At the CAM-B3LYP level, YGaN2 (P-4m2) (-0.5% uniaxial strain along [100]) shows a calculated band-gap energy of 4.62 eV.